r2SCAN meta-GGA gives Ca<sub>2</sub>Ir<sub>2</sub>Pb (Immm, #71) a theoretical bandgap energy of 0.00 eV.